At the PET-OMat-S (machine-learned potential) level, Mn3Co2NiGe6 (manganese cobalt nickel germanide) [Cmmm, orthorhombic] shows an E_form of -0.20 eV per atom. According to RPBE, Ni3Ag2CuSn2 [Pm] (remark: doubtful: it includes the strain energy of another functional's geometry) has an E_form of 0.10 eV per atom. According to SevenNet-l3i5 (machine-learned potential), Au5As (gold arsenide) [R32, rhombohedral] has an E_form of 0.13 eV per atom. At the MACE-MPA-0+D3(BJ) (machine-learned potential) level, CdAl2Te4 [Fd-3m] shows an E_form of -0.35 eV per atom. At the PBEsol level, WSe3 (tungsten selenide) [P4/ncc, tetragonal] shows an E_form of -0.05 eV per atom. According to SCAN, Fe1 La2 O6 Si1 [P4/mmm, tetragonal] (remark: doubtful: it includes the strain energy of another functional's geometry) has an E_form of -3.03 eV per atom. According to PBE, In6AlGaP8 (indium aluminum gallium phosphide) [Amm2, orthorhombic] has an E_form of -0.01 eV per atom. According to TPSS, PtPd2NiSi4 (platinum palladium nickel silicide) [Pm, monoclinic] (remark: doubtful: it includes the strain energy of another functional's geometry) has an E_form of -0.53 eV per atom. According to LAK, the Ni-In-Au-Sn compound NiIn4AuSn4 [C2, monoclinic] (remark: doubtful: it includes the strain energy of another functional's geometry) has an E_form of 0.06 eV per atom. At the PBE+D3(BJ) level, Sb2 Se3 [C2/m, monoclinic] shows an E_form of -0.24 eV per atom. In experiments on Sb2 Se3 (Pnma), the formation enthalpy is -30.5 kcal/mol (298 K, high-temperature calorimetry). At the LDA level, SnReS4 [P-6m2] shows an E_form of -0.30 eV per atom. At the PBE level, the Mn-Co-Ni compound MnCoNi6 [P4/mmm, tetragonal] shows an E_form of -0.05 eV per atom. At the optB88-vdW level, Ni3 O6 S1 [R3, rhombohedral] (FM ordering) (remark: doubtful: it includes the strain energy of another functional's geometry) shows an E_form of -0.95 eV per atom. At the r²SCAN+D3(BJ) level, Se5 Te3 W4 [Pm, monoclinic] shows an E_form of -0.40 eV per atom. At the r²SCAN+rVV10 level, NbWSe4 (niobium tungsten selenide) [P-6m2, hexagonal] shows an E_form of -0.79 eV per atom. At the PBEsol level, KYHf2O6 (potassium yttrium hafnium oxide) [Amm2, orthorhombic] shows an E_form of -3.33 eV per atom. At the PET-OMat-S (machine-learned potential) level, NdPt2Si2 (neodymium platinum silicide) [I4/mmm, tetragonal] shows an E_form of -1.03 eV per atom. At the PET-OMat-S (machine-learned potential) level, the Mn-Co compound Mn2Co [Fmmm, orthorhombic] shows an E_form of 0.09 eV per atom. According to WC, RuFeS4 (ruthenium iron sulfide) [P2/m, monoclinic] has an E_form of -0.80 eV per atom. At the LAK level, ilmenite TiFeO3 [R-3] (remark: doubtful: it includes the strain energy of another functional's geometry) shows an E_form of -2.64 eV per atom. Measurements on it find a formation enthalpy of -2.5564 eV/atom (ilmenite, 298 K). According to SevenNet-0 (machine-learned potential), HfTaTiO6 (hafnium tantalum titanium oxide) [Imm2, orthorhombic] has an E_form of -2.98 eV per atom. At the LDA level, In2GaAlN4 (indium gallium aluminum nitride) [P3m1, trigonal] (ordered P3m1 structure with 30% unlike-atom pairs) (remark: doubtful: it includes the strain energy of another functional's geometry) shows an E_form of -0.79 eV per atom. According to SevenNet-l3i5 (machine-learned potential), Na2 O6 Sb1 Ta1 [R-3, rhombohedral] has an E_form of -2.12 eV per atom. According to PBEsol, LiSbS3 [R3c] (remark: doubtful: it includes the strain energy of another functional's geometry) has an E_form of -0.40 eV per atom.